Simulation summary

compound & symmetry & functional & remark & ΔH$_{mix}$ from the Fm-3m end members Sr and Ca [meV/atom] \\
\hline
SrCa3 & Pm-3m & PBEsol & doubtful: it includes the strain energy of another functional's geometry & 13.67 \\